DFT results

When gaseous MoCl5(OiPr) is calculated with PBE0-D3(BJ), the molecular dipole moment is 5.15 D, the orbital energy of the HOMO is -8.56 eV, the computed H-L gap is 3.27 eV, the ZPE is 276.4 kJ/mol, the S° at T = 298 K is 515 J/(mol K) and the wavenumber of the strongest IR-active mode in the harmonic approximation is 380 cm⁻¹.

We ran ωB97M-V//ωB97X-D3(BJ) on the gas-phase dissociative electron attachment e⁻ + PtMe2(cod) → PtMe(cod) + CH3⁻ (cod: 1,5-cyclooctadiene) (remark: not checked against measurements) and found that its thermochemical threshold E$_{th}$(0 K) is 2.99 eV.

When an In atom (bonded to 5 O and 1 H; to 6 O without the defect; 1.95 Å from the defect) at an O vacancy holding two H (charge +2; as one H on metal and a hydroxyl; the missing O was bonded to 4 In and 1 Zn; nearest metals Zn at 2.0 Å, In at 2.3 Å, In at 2.6 Å, In at 2.7 Å and In at 2.8 Å) in amorphous In-Zn-O with In:Zn = 5:1 is calculated with r²SCAN (remark: not checked against measurements; a learned potential made the glass; without the cell's charged background, about 0.2 eV higher per unit of positive charge; with the core hole its sign may differ), the initial-state In 1s core-level binding energy shift relative to the In average in the defect-free film is 0.52 eV and the defect-induced initial-state shift in the In 1s binding energy of the same atom is 0.62 eV.

When substitutional W on an In site near the amorphous Al$_{2}$O$_{3}$/amorphous In$_{3}$GaZn$_{2}$O$_{8}$ interface (z = 6.5 Å into amorphous In$_{3}$GaZn$_{2}$O$_{8}$, with z = 0 at interface 1) is calculated with HSE06 (remark: one site in one model; shallow levels aren't counted), the only stable charge state within the gap of amorphous In$_{3}$GaZn$_{2}$O$_{8}$ is 3 e.

When the H⁻ + NH$_{2}$CH$_{2}$CH$_{2}$NH⁺ (rearranged) ion-pair channel of gas-phase H$_{2}$NCH$_{2}$CH$_{2}$NH$_{2}$ under electron impact (parent molecule: ethylenediamine) is calculated with PBE0-D3(BJ)//ωB97X-D3(BJ) (remark: not checked against measurements), the thermochemical threshold E$_{th}$(0 K) is 8.54 eV.

When gaseous GaH3(C2H4)⁻ (doublet, anion of: (ethylene)trihydridogallium) is calculated with ωB97X-D3(BJ), the zero-point energy is 1.888 eV.

When the surface reaction CH$_{3}$CH(CH$_{2}$)NC(ads) + O(ads) → CH$_{3}$C(CH$_{2}$)NC(ads) + OH(ads) on Ni(111) is calculated with rev-vdW-DF2, the C–H distance in the transition state, breaking bond is 1.38 Å, the transition-state H–O distance for the bond being formed is 1.22 Å, the magnitude of the imaginary frequency at the transition state in the rigid-slab approximation is 1449 cm⁻¹, the transition-state net Bader charge of the adsorbate is -1.14 e and the zero-point energy contribution to the forward activation barrier is -0.15 eV.

We ran PBEsol on W at the Σ11 (113)[1-10] symmetric tilt grain boundary in fcc Ir (one solute atom per 0.86 nm²) (remark: the same calculation in r2SCAN missed its lab check) and found that its segregation energy at the preferred site with respect to the substitutional position in bulk Ir (negative = exothermic) is -0.06 eV.

When C on Si's site next to Pt on Si's site in diamond cubic Si in Fd-3m (charge -1, spin 1/2, about Cs symmetry, nucleus: Pt with 1 C at 2.19 Å and 3 Si at 2.34 to 2.40 Å, part of the defect and with the most spin) is calculated with r2SCAN on HSE06 geometries (remark: transition-metal guests' couplings missed their lab check; the orbital term is left out, and may be large; in a test radical the isotropic part was over 25% off the all-electron value), the axial component (A$_{∥}$ − A$_{iso}$)/2 of the ¹⁹⁵Pt hyperfine tensor is 221 MHz.

When the post-reactive complex in the gas-phase reaction of InF₃ with HCl to give InClF₂ and HF (multiplicity = 1) is calculated with ωB97X-D3(BJ), the molar entropy at 298 K and 1 bar referenced to the isolated reactants is -118.5 J/(mol K), the F···H separation in the additional bonding contact between the reactants is 1.56 Å, the MBO of the extra F–H bond between the two reactants is 0.15 and the Hirshfeld charge of the first reactant fragment is 0.02 e.

When the reaction SiH(CH3)3* → SiH(CH3)2* + CH3* on Ru(0001) precovered with 11.8 Si per nm² (1.02 nm² cell) is calculated with harmonic transition-state theory on r2SCAN+rVV10//rev-vdW-DF2 (remark: the same calculation in rev-vdW-DF2 missed its lab check on clean surfaces' barriers; the barrier may be too high, as the path starts above the reactants' lowest state; counts from the reactant's rearranged layer; the top may be too high, as its layer is in a higher form than the reactant's; may be too fast, as any rise to the separated fragments isn't counted), the log10 of the reactive uptake coefficient per gas-surface collision at T = 300 °C is -11.0.

When polar orthorhombic (Pca21) ZrO2 with Bi on 18.8% of the cation sites and compensating vacancies on 4.69% of the O sites (stress-free, one quasi-random Zr26Bi6O61 cell, uniform polarization reversal with oxygen crossing the cation planes, through Pbcm) is calculated with r2SCAN+rVV10 (remark: this method missed its lab check; a more distorted form of the stress-free polar phase is lower; real films switch at far lower fields), the E$_{c}$,int from the path's maximum slope, forward direction is 15.5 MV/cm and the intrinsic coercive field from the maximum slope of the switching path, backward is 10.5 MV/cm.